DFT results

Compound; Case; Functional; Remark; C_Q(¹⁷O) [MHz]
In-Ga-Zn oxide (amorphous, 3:1:2 metal atomic ratio); "O atom (bonded to 1 In, 1 Ga and 1 Zn; 3.04 Å from the defect) at an O vacancy (charge +2; the missing O was bonded to 2 In and 1 Ga; nearest metals In at 2.3 Å, In at 2.4 Å, Ga at 2.6 Å, Zn at 3.4 Å and Ga at 3.5 Å)"; LAK on r2SCAN geometries; "such values missed their lab check; a learned potential made the glass"; 4.70